DFT results

1. Nb2Ru3In2 (R-3m): DFT (r2SCAN) unscreened plasma energy of free electrons 3.62 eV, least unscreened plasma energy over polarisations 3.45 eV, lowest plasmon 13.37 eV, sunlight absorbed by an opaque piece 46 %, daylight through a 10 nm film 19 %, width of hyperbolic range 0.00 eV